Ni2PCl (P3m1)
functional: DFT (PBEsol)
near-Fermi-level density of states (DOS, window half-width ≈ 0.2 eV): 0.925 states/eV per atom
avg. Fermi velocity v_F: 1.384 10⁵ m/s
spin polarization P close to the Fermi level: -44.39 %
maximum site-projected spin moment: 0.407 μ_B

InBAs2 (P3m1)
functional: r2SCAN meta-GGA
near-Fermi-level density of states (DOS, window half-width ≈ 0.2 eV): 0.125 states/eV per atom